DFT results

r2SCAN molecular dynamics predicts that the recoil ejection of GeH2 from the surface of Si0.5Ge0.5(100)-(2×1):H surface (initially one H per dimer atom) with HCl added at a coverage of 1.6 nm⁻² (kick along the outward normal to the group GeH2 as a whole, which has 1 Ge-Ge and 1 Ge-Si bonds to the surface and whose Ge lies 1.82 Å below the highest atom, 1.22 nm² cell at 0 K) (remark: not checked against measurements) has an outward translational energy of desorbed GeH2 (estimated, 5.786 eV recoil) of 0.25 eV and an outward translational energy of desorbed GeH2 (estimated, 6.419 eV recoil) of 1.02 eV.
rev-vdW-DF2//r2SCAN+rVV10 gives the etch step CH2F2(g) → CH2F (on 1 O) + F (on 1 Al) (CH2F2 breaking its C-F bond) on bare α-Al2O3(0001) (1.37 nm² cell) (remark: not checked against measurements) an energy of adsorption before reaction (negative = favourable) of -0.80 eV and an energy of reaction (infinitely separated reactants to product) of -1.92 eV.